Calculated properties

Compound; System; Method; Remark; Result
a-SiO₂ (4.1 OH/nm²); "reaction [C2F3O2]* + Ru(tmm)(CO)3 → [C2F3O2]Ru(tmm)(CO)2* + CO (Ru(tmm)(CO)3 = tricarbonyl(trimethylenemethane)ruthenium) at a full inhibitor layer of CF3COOH (bound by CF3COOH + OH* → C2O2F3* + H2O; 3.4 per nm²), less one molecule per cell,, cell footprint 1.45 nm², gas pressure set to 10 Pa"; transition-state theory on HSE06-D3(BJ)//r2SCAN+rVV10; "not checked against measurements; an unconfirmed saddle; one patch of a glass that a learned potential made; the slab has a lower form; with estimated vibrations"; "log10 of the net rate per site in s⁻¹ at 150 °C, ignoring competing reactions -16.7; log10 of the net rate per site in s⁻¹ at 250 °C, ignoring competing reactions -13.8; log10 of the net rate per site in s⁻¹ at 350 °C, ignoring competing reactions -11.8"
amorphous Al2O3 with 7.2 OH per nm²; reaction SiMe2(tBu)(NMe2) → SiMe2(tBu)* + NMe2* (SiMe2(tBu)(NMe2) = (tert-butyl)(dimethylamino)dimethylsilane), 1.11 nm² cell, gas at 10 Pa; transition-state theory on optB88-vdW//r2SCAN+rVV10; "r2SCAN+rVV10 missed its lab check on sticking probabilities; a lower path may exist; one patch of a glass that a learned potential made; other bonds change too; the slab has a lower form; with estimated vibrations"; "log10 of the net rate per site in s⁻¹ at 150 °C, ignoring competing reactions -15.7; log10 of the net rate per site in s⁻¹ at 250 °C, ignoring competing reactions -13.4; log10 of the net rate per site in s⁻¹ at 350 °C, ignoring competing reactions -11.9; log10 of the net rate per site in s⁻¹ at 450 °C, ignoring competing reactions -11.0"
a-HfO₂ (6.7 OH/nm²); reaction Mo(C6H6)2 → Mo(C6H6)* + C6H6, cell footprint 1.19 nm², gas pressure set to 10 Pa; transition-state theory on HSE06-D3(BJ)//r2SCAN+rVV10; "r2SCAN+rVV10 missed its lab check on sticking probabilities; a lower path may exist; a structure isn't fully relaxed; its electronic state is in doubt; one patch of a glass that a learned potential made; the saddle covers only part of the step; the saddle may be that of another motion"; "log10 of the net rate per site in s⁻¹ at 150 °C, ignoring competing reactions -8.7; log10 of the net rate per site in s⁻¹ at 250 °C, ignoring competing reactions -5.0; log10 of the net rate per site in s⁻¹ at 350 °C, ignoring competing reactions -4.0; log10 of the net rate per site in s⁻¹ at 450 °C, ignoring competing reactions -3.4"
clean tungsten (110) surface; "reaction Mo(cht)(CO)3 → Mo(cht)(CO)2* + CO* (Mo(cht)(CO)3 = tricarbonyl(cycloheptatriene)molybdenum) at a full inhibitor layer of trimethoxy(propyl)silane (bound by Si(nPr)(OMe)3 → SiC5H13O2* + CH2O* + ½ H2; 2.0 per nm²), cell footprint 1.48 nm², gas pressure set to 10 Pa"; transition-state theory on optB88-vdW//r2SCAN+rVV10; "not checked against measurements; from a constrained structure, not a true saddle; the inhibitors move aside, over an unknown barrier; the product can fall back, so it assumes a further step that takes 1 s; with estimated vibrations"; "log10 of the net rate per site in s⁻¹ at 150 °C, ignoring competing reactions -7.0; log10 of the net rate per site in s⁻¹ at 250 °C, ignoring competing reactions -7.8; log10 of the net rate per site in s⁻¹ at 350 °C, ignoring competing reactions -9.4"
amorphous Si3N4 with 4.3 NH2 and 4.3 NH per nm²; "reaction Ru(PhEt)(Et-chd) → Ru(PhEt)* + Et-chd (Ru(PhEt)(Et-chd) = (1-ethyl-1,4-cyclohexadiene)(ethylbenzene)ruthenium) at a full inhibitor layer of acetylacetone (enol) (bound by Hacac + NH2* → C5H7O2* + NH3; 3.4 per nm²), 1.16 nm² cell, gas at 10 Pa"; transition-state theory on HSE06-D3(BJ)//r2SCAN+rVV10; "not checked against measurements; crowded by its periodic images; from a constrained structure, not a true saddle; its edge-sharing tetrahedra may be unusually reactive; one patch of a glass that a learned potential made; the final products' energy is unknown; the slab has a lower form; with estimated vibrations"; "log10 of the net rate per site in s⁻¹ at 150 °C, ignoring competing reactions -57.2; log10 of the net rate per site in s⁻¹ at 250 °C, ignoring competing reactions -46.1; log10 of the net rate per site in s⁻¹ at 350 °C, ignoring competing reactions -38.6"
bare Ru(0001); "reaction [CHO2]* + Ru(tmm)(CO)3 → [CHO2]Ru(tmm)(CO)2* + CO (Ru(tmm)(CO)3 = tricarbonyl(trimethylenemethane)ruthenium) at a full inhibitor layer of HCOOH (bound by HCOOH → CHO2* + ½ H2; 7.6 per nm²), less one molecule per cell,, 1.57 nm² cell, gas at 10 Pa"; transition-state theory on r2SCAN+rVV10; "not checked against measurements; from a constrained structure, not a true saddle; the final products' energy is unknown; with estimated vibrations"; "log10 of the net rate per site in s⁻¹ at 150 °C, ignoring competing reactions -23.6; log10 of the net rate per site in s⁻¹ at 250 °C, ignoring competing reactions -19.4; log10 of the net rate per site in s⁻¹ at 350 °C, ignoring competing reactions -16.4"